With HISS, we obtain for interstitial O near SiO$_2$ on the (0001)/(000-1) faces of 4H-SiC, model 3 (1.0 Å into a-SiO$_2$ from interface 1 (Si-face 4H-SiC(0001)/SiO$_2$), coordinated by 2 Si in charge state 0, by 2 Si in charge state -2) (remark: one site in one model; shallow levels aren't counted; the defect moves or rebonds away from this site) an energetically favored charge state across the whole 4H-SiC bandgap of 0.00 e.